Computed values

Task: estimate the r2SCAN+rVV10 result for a single Zn adatom on Au(111).
Answer: distance to the nearest Au atom (at the easiest hop's saddle) 2.47 Å, height above the clean surface's outermost atom (at the easiest hop's saddle) 1.81 Å, Bader charge (at the easiest hop's saddle) 0.44 e and magnitude of its Hirshfeld spin moment (at the easiest hop's saddle) 0.00 μB